Calculations on Li$_4$TeSeO$_6$ in P1, triclinic (2/2 SL) with LDA yield a heat of formation of -1.84 eV/atom.
Calculations on ordered In$_{0.5}$Al$_{0.25}$Ga$_{0.25}$Sb in Pm, monoclinic (2/2 SL) with PET-OMAD-S (machine-learned potential) yield a heat of formation of -0.08 eV/atom.
Calculations on a sheet of Bi2Se3 with TPSS (remark: doubtful: it includes the strain energy of another functional's geometry) yield a heat of formation of -0.44 eV/atom.
With r²SCAN, we obtain for Mg$_3$Zn$_3$SSe$_5$ in Cm, monoclinic (2/2 SL) a heat of formation of -1.17 eV/atom.
With PBE+D3(BJ), we obtain for ordered GeSSe$_{0.75}$Te$_{0.25}$ in P3m1, trigonal a heat of formation of -0.23 eV/atom.
Calculations on ordered Cd$_{0.5}$Zn$_{0.5}$Se$_{0.5}$Te$_{0.25}$S$_{0.25}$ in P3m1, trigonal (2/2 SL) with MACE-MPA-0+D3(BJ) (machine-learned potential) yield a heat of formation of -0.55 eV/atom.
With SevenNet-0 (machine-learned potential), we obtain for Y$_2$Ir$_2$MgAl in Pmma, orthorhombic (1/1 SL) a heat of formation of -0.73 eV/atom.
With PBE, we obtain for FeCo2Mn in P4/mmm (remark: doubtful: it includes the strain energy of another functional's geometry) a heat of formation of 0.11 eV/atom.
Calculations on a sheet of WS2 with rev-vdW-DF2 yield a heat of formation of -0.90 eV/atom.
With PET-MAD-S 1.6 (machine-learned potential), we obtain for V$_2$NbCN$_2$ in Amm2, orthorhombic a heat of formation of -0.82 eV/atom.
Calculations on YAlO$_3$ (yttrium orthoaluminate) in R$\bar{3}$c, rhombohedral with SevenNet-0 (machine-learned potential) yield a heat of formation of -3.32 eV/atom. In the lab, YAlO3 (perovskite, Pnma) shows a formation enthalpy of -1813.4 kJ/mol (298 K).
Calculations on Al2Ga2P2AsSb in Cm (4 + 4 superlattice) with PBEsol yield a heat of formation of -0.31 eV/atom.
Calculations on WSiGe in Cmmm, orthorhombic (1/1 SL) with LDA yield a heat of formation of -0.21 eV/atom.
Calculations on InAlAsBi in Pmm2, orthorhombic with r²SCAN (remark: doubtful: it includes the strain energy of another functional's geometry) yield a heat of formation of -0.21 eV/atom.
With LDA, we obtain for ordered Zr$_2$CSe$_{0.5}$S$_{0.5}$ in P$\bar{3}$m1, trigonal (2/2 SL) a heat of formation of -1.48 eV/atom.
Calculations on FeWSi$_2$ in Amm2, orthorhombic with r2SCAN+rVV10 (remark: doubtful: it includes the strain energy of another functional's geometry) yield a heat of formation of 0.06 eV/atom.